We ran r2SCAN-L on Pt₆Rh₂Ru [C2/m] and found that its enthalpy of formation is 0.00 eV per atom.
When Cl_B in BPt₂Sr [P3₂12] (sublattice concentration 1/9) is calculated with r2SCAN+SOC, the electronic DOS in a window of about ±0.4 eV centered on the Fermi energy is 0.311 states/eV per atom.
When In_Sn in Ir₂La₃PtSn₃ [P31m] (sublattice concentration 1/9) is calculated with r2SCAN, the electronic DOS in a window of about ±0.4 eV centered on the Fermi energy is 0.496 states/eV per atom.
We ran HSE06 on Ag₆Au₅Cu [Immm] and found that its electronic DOS in a window of about ±0.4 eV centered on the Fermi energy is 0.231 states/eV per atom.
When a (100) slab of platinum monoboride (PtB) (≈8 Å thick, Pt → Ni substitution at the outermost Pt sites) is calculated with r2SCAN, the work function Φ is 5.01 eV.
We ran PBEsol on AgInTe₃Zn [Cm] and found that its bulk modulus K is 47 GPa.
We ran r2SCAN+D3(BJ) on S₆Se₂Sn₃Ti [P3m1] and found that its cell parameter a is 3.647 angstrom and its c-axis length is 23.90 angstrom.
We ran OFR2 on B_S in dihafnium sulfide (Hf₂S) [P6₃/mmc] (sublattice concentration 1/8) and found that its electronic DOS in a window of about ±0.4 eV centered on the Fermi energy is 0.417 states/eV per atom.
We ran PET-OMat-S (machine-learned potential) on a neutral C-on-Ga antisite (next to 6 Ga and 6 Mo) in VMo3Ga2C2 [P3m1] (32-atom cell, from the pure elements) and found that its formation energy E_f is 3.49 eV.
When the (0001) surface of Fe3Si [P63/mmc] (6.1 Å film) is calculated with v2-sregTM, the magnetic moment is 1.61 Bohr magnetons per atom.
We ran HSE06 on the (001) surface of Ba9Ga4 [I4/m] (8.4 Å film) (remark: doubtful: it includes the strain energy of another functional's geometry) and found that its surface energy γ is 0.36 J/m².
We ran PBEsol on a (100) slab of CoO₆PtSr₂ (≈8 Å thick, O → S substitution at the outermost O sites) and found that its work function Φ is 5.84 eV.
We ran HSE06 on InRhZr [Amm2] and found that its calculated E_gap is 0.00 eV.
When Cl_S (site 3 of 6) in Cd₂MgS₆Zn₃ [P3m1] (sublattice concentration 1/24) is calculated with r2SCAN, the substitution energy is 1.05 eV.
We ran PET-OMat-S (machine-learned potential) on neutral Hᵢ in FeMn₃Ni₁₂ [Cmmm] (32-atom supercell, referenced to the pure elements) and found that its formation energy E_f is 0.08 eV.
We ran HSE06 on AlAs₇Ga₇Si [P1] (dopants on nearby sites) (remark: doubtful: it includes the strain energy of another functional's geometry) and found that its energy of the pair relative to the two isolated defects is -0.086 eV.
We ran PBEsol on U_Th in FeH₆Th [R3̄m] (sublattice concentration 1/4) and found that its net spin magnetisation per cell is 1.999 μB and its highest spin magnetic moment among all atomic sites is 1.948 μB.
When hafnium tritelluride (HfTe₃) [P2₁/m] is calculated with HSE06+D3(BJ), the cell volume per atom is 26.9 Å^3/atom.
When Al₃In₂N₅(100) [C2] (film thickness 14.6 Å) is calculated with HISS, the calculated E_gap is 2.04 eV.
When MoV(110) [P4/nmm] (film thickness 10.8 Å) is calculated with r2SCAN+D3(BJ)+SOC (remark: doubtful: it includes the strain energy of another functional's geometry), the surface energy γ is 3.44 J/m².
When Ag₃InMg₂(101̄0) [P3̄m1] (film thickness 8.1 Å) is calculated with r2SCAN, the average nearest-neighbor distance ⟨dNN⟩ is 2.794 angstrom, the height difference between the highest and lowest nuclei in the film is 6.172 angstrom and the minimum atomic pair distance r_min is 2.767 angstrom.
We ran r2SCAN on Ga₃Ir₂RhZr₃(101̄0) [P6̄2m] (film thickness 18.6 Å) and found that its surface energy γ is 2.20 J/m².
When Al₃Co₂GaHf₂Ir₄Ti₄ [Fmm2] is calculated with PET-OMat-S (machine-learned potential) (remark: doubtful: it relaxed to a cell whose proportions differ from the given one's by over 8%), the bulk modulus K is 163 GPa.
We ran HSE06 on Ga₂Mg₈PbSn [I4/mmm] and found that its calculated E_gap is 0.00 eV.
When Sn_Al in AlAs₂In₅P₄ [Pm] (sublattice concentration 1/4) is calculated with HSE06, the calculated width of the largest electronic gap close to EF is 1.073 eV and the calculated E_LUMO − E_HOMO is 0.000 eV.
We ran rVV10 on Ca₃RhSn₃ [C2/m] (remark: doubtful: it includes the strain energy of another functional's geometry) and found that its enthalpy of formation is -0.65 eV per atom.
When AsBa₂(110) [Fm3̄m] (film thickness 13.6 Å) is calculated with r2SCAN+SOC (remark: doubtful: it includes the strain energy of another functional's geometry), the surface energy γ is 0.48 J/m².
We ran PBEsol on Hg₂SeTe₂Zn [C2] (remark: doubtful: it relaxed to a cell whose proportions differ from the given one's by over 8%) and found that its cell volume per atom is 27.1 Å^3/atom.
We ran HSE06 on Cd₄S₃Se [Cm] and found that its cell parameter a is 7.291 angstrom, its unit-cell parameter b is 4.208 angstrom, its c-axis length is 13.97 angstrom, its crystal density is 4.915 g/cm3, its average nearest-neighbor distance ⟨dNN⟩ is 2.562 angstrom and its average distance from Se to its 4 nearest neighbors is 2.633 angstrom.
We ran r2SCAN on AsSU(100) [P4/nmm] (film thickness 3.8 Å) (remark: doubtful: it includes the strain energy of another functional's geometry) and found that its surface energy γ is 0.86 J/m².
When neutral v_Ti (site 3 of 3) in NbO₈Ti₃ [Pmm2] (24-atom simulation cell) is calculated with PBEsol, the electronic DOS in a window of about ±0.4 eV centered on the Fermi energy is 0.682 states/eV per atom.
We ran PBEsol on Ca₂GeIn₂Sr(010) [Cmcm] (film thickness 17.5 Å) and found that its work function Φ is 2.78 eV.